First-principles data

Ge4MoTi in F222, no. 22 by DFT (r2SCAN) -> E_form -0.21 eV/atom